Simulation summary

## amorphous SiO2 with 4.1 OH per nm², reaction O-H* + hexyne → O-(hexyne·H)* (hexyne = 3-hexyne), 1.45 nm² cell, gas at 10 Pa
transition-state theory on ωB97M-V//r2SCAN+rVV10 results
remark: r2SCAN+rVV10 missed its lab check on sticking probabilities; one patch of a glass that a learned potential made; the slab has a lower form
log10 of the net turnover frequency in s⁻¹ at 150 °C, neglecting competing reactions: -12.7
log10 of the net turnover frequency in s⁻¹ at 250 °C, neglecting competing reactions: -10.6
log10 of the net turnover frequency in s⁻¹ at 350 °C, neglecting competing reactions: -9.1
log10 of the net turnover frequency in s⁻¹ at 450 °C, neglecting competing reactions: -8.0

## amorphous multicomponent oxide with In, Ga and Zn cations in a mole ratio of 4:1:1, O atom (neighbours Zn at 1.98 Å (which has 5 O), In at 2.13 Å (4 O), In at 2.16 Å (6 O), In at 2.22 Å (6 O); 2.96 Å from the defect) at an O vacancy (charge 0; the missing O was bonded to 2 In, 1 Ga and 1 Zn; nearest metals Ga at 1.3 Å, In at 2.0 Å, In at 2.4 Å, Zn at 2.5 Å and In at 3.5 Å), broadened by 1 eV, energy scale aligned to the experimental peak of ZnO
LAK with a full core hole on r2SCAN geometries results
remark: such values missed their lab check; a learned potential made the glass
O K-edge absorption threshold (taken at a cross-section of 0.25 Mb): 531.36 eV
intensity-weighted mean energy of the O K-edge absorption (528–548 eV): 538.60 eV
photon energy of the 1st of 5 absorption maxima at the oxygen K edge: 533.4 eV
O K-edge absorption peak energy (2nd of 5 peaks): 535.6 eV
energy position of peak 3 of 5 in the O K-edge absorption spectrum: 537.6 eV
energy position of peak 4 of 5 in the O K-edge X-ray absorption near-edge structure: 539.4 eV

## gas-phase dissociative electron attachment e⁻ + SnH2(NMe2) → SnH(NMe2) + H⁻
ωB97M-V//ωB97X-D3(BJ) results
remark: not checked against measurements
minimum energy thermochemically required for the reaction at 0 K: 0.73 eV

## HF2⁻ attack on cluster-modeled low-k organosilicate (SiF3-CH3) in water with Si-C bond rupture, extra explicit waters: 3, etchant: 1 M, mechanism: associative
ωB97M-V/C-PCM//B3LYP-D4 results
remark: this method missed its lab check
Gibbs energy ΔG of the post-reactive complex relative to the reactants at infinite separation (25 °C): -99.9 kJ/mol